Computed values

Within r²SCAN, Pb$_{3}$CdCs$_{4}$Br$_{12}$ in Im-3m (+2.4% (001) biaxial strain, out-of-plane dimension fixed) is found to have an electron effective mass of 0.31 m_e. Within GFN1-xTB (tight binding), ordered GaP$_{0.5}$As$_{0.5}$ in P3m1 (using the In$_{2}$PAs cell parameters) is found to have an elastic stiffness constant C$_{44}$ of 23.49 GPa, a Voigt-Reuss-Hill Poisson ratio ν$_{VRH}$ of 0.142, a polycrystalline longitudinal sound velocity of 4.093 km s⁻¹, a transverse wave speed c$_{T}$ in a polycrystalline solid of 2.644 km s⁻¹ and a Debye temperature (elastic) of 287.1 K. Within PBE+D3(BJ), GaAl$_{2}$N$_{2}$As in P3m1 is found to have a D(E) averaged from about 0.2 eV below to about 0.2 eV above E$_{F}$ of 0.197 states/eV per atom. Within r²SCAN, Cu$_{2}$Te in Imm2 (remark: doubtful: it includes the strain energy of another functional's geometry) is found to have a heat of formation of 0.08 eV/atom. As measured, Cu2Te (phase not stated) has a formation enthalpy of -10 kcal/mol, or -0.145 eV/atom (298 K). Pb2SnS3 in P-3m1 was studied in GGA-PBEsol, where its volume per atom equals 25.0 Å^3/atom. B2 LaMg in Pm-3m (-0.5% biaxial strain in the (110) plane) was studied in GGA-PBE, where its D(E) averaged from about 0.2 eV below to about 0.2 eV above E$_{F}$ equals 1.039 states/eV per atom, its average Fermi velocity equals 3.473 10⁵ m/s, its strain energy E$_{s}$ equals 0.402 meV per atom and its mean in-plane stress (negative in compression) equals -0.403 GPa. Within PET-MAD-S 1.6 (machine-learned potential), Ge$_{5}$HfN$_{8}$ in I-4 (remark: doubtful: the cell is unstable against strain in DFT) is found to have a bulk modulus B$_{0}$ of 187 GPa. TaTiN$_{2}$ in P-6m2 (at 2 GPa) was studied in PET-MAD-S 1.6 (machine-learned potential), where its volume per atom equals 10.0 Å^3/atom. V3As2Se3 in P-62m was studied in DFT-LDA (remark: not the ground state), where its magnetization M equals 0.37 Bohr magnetons per atom. NiPtCoFe in Pmmm (under biaxial strain of +0.8% in the (010) plane) was studied in optB88-vdW, where its volume per atom equals 12.5 Å^3/atom. Within rev-vdW-DF2, Cu$_{3}$Sn$_{5}$O$_{8}$ in P4mm is found to have a D(E) averaged from about 0.4 eV below to about 0.4 eV above E$_{F}$ of 0.277 states/eV per atom. Within GGA-PBEsol, Li$_{4}$RbCsI$_{6}$ in C2/m is found to have a heat of formation of -1.62 eV/atom. A nanosheet of VMoTe$_{4}$ was studied in DFT-LDA (remark: doubtful), where its theoretical band gap equals 0.00 eV. Ta$_{2}$F in C2/m was studied in GGA-PBEsol (remark: doubtful: it relaxed to a cell whose proportions differ from the given one's by over 8%), where its volume per atom equals 15.7 Å^3/atom. Within BLYP, L12 NbRu3 in Pm-3m is found to have a volume per atom of 15.4 Å^3/atom. Al$_{2}$GaIn$_{3}$Sb$_{6}$ in P3m1 (under biaxial strain of -1% in the (11-20) plane) was studied in GGA-PBEsol, where its strain energy E$_{s}$ equals 2.027 meV per atom and its mean in-plane stress (negative in compression) equals -0.911 GPa. CaGa2Se4 in I-4 was studied in PBE+U, where its harmonic average of the effective mass of holes over crystal directions equals 1.036 m_e. Within GGA-PBEsol, Heusler Co2MnSb in Fm-3m (remark: doubtful) is found to have a D(E) averaged from about 0.2 eV below to about 0.2 eV above E$_{F}$ of 0.409 states/eV per atom and a spin polarization around the Fermi energy of 15.28 %. Within r²SCAN, Rb2V3O8 in P4bm is found to have a largest local spin magnetic moment μ$_{spin}$ of 0.950 Bohr magnetons. Within SevenNet-0 (machine-learned potential), Hg$_{5}$CdSe$_{6}$ in P1 is found to have a heat of formation of -0.23 eV/atom. Within GGA-PBE, Ga$_{3}$YO$_{6}$ in R3 (under biaxial strain of -2% in the (0001) plane) is found to have a theoretical minimum vertical band gap of 3.054 eV. Within revTPSS, La$_{3}$GeN$_{3}$O$_{2}$ in Fmm2 (remark: doubtful: it includes the strain energy of another functional's geometry) is found to have a heat of formation of -1.84 eV/atom. Within revPBE, a nanosheet of ordered Mo$_{0.75}$W$_{0.25}$Te$_{2}$ is found to have a work function of 4.33 eV. Within vdW-DF-C09, Pb2BiTaO6 in Pmna (remark: without LO-TO splitting) is found to have a highest-frequency Γ mode without LO–TO splitting of 744 cm⁻¹.